DFT results

amorphous mixed oxide of indium, gallium and zinc in the atomic proportions 3:1:1, 42 In atoms, defect-free, quenched sample 8; r2SCAN meta-GGA (remark: such values missed their lab check, which had only other elements; a learned potential made the glass); mean size of the quadrupole coupling C_Q of ¹¹⁵In (over all): 192 MHz; mean size of the quadrupole coupling C_Q of ¹¹⁵In (over the 21 bonded to 5 O): 201 MHz; mean size of the quadrupole coupling C_Q of ¹¹⁵In (over the 19 bonded to 6 O): 190 MHz
amorphous mixed oxide of indium, gallium and zinc in the atomic proportions 5:1:3, defect-free; LAK on r2SCAN geometries (remark: such values missed their lab check, which had only other elements; a learned potential made the glass); mean size of the quadrupole coupling C_Q of ¹¹⁵In (mean over 6 quenched samples): 195 MHz; mean size of the quadrupole coupling C_Q of ¹¹⁵In (lowest of 6 quenched samples): 176 MHz; mean size of the quadrupole coupling C_Q of ¹¹⁵In (highest of 6 quenched samples): 205 MHz; scatter (1σ) of the mean size of the quadrupole coupling C_Q of ¹¹⁵In (over 6 quenched samples): 10 MHz
amorphous indium-gallium oxide (1:2 In:Ga), 24 In atoms, defect-free, quenched sample 3; HSE06 on r2SCAN geometries (remark: such values missed their lab check, which had only other elements; a learned potential made the glass); mean size of the quadrupole coupling C_Q of ¹¹⁵In (over all): 236 MHz; mean size of the quadrupole coupling C_Q of ¹¹⁵In (over the 9 bonded to 5 O): 236 MHz; mean size of the quadrupole coupling C_Q of ¹¹⁵In (over the 14 bonded to 6 O): 245 MHz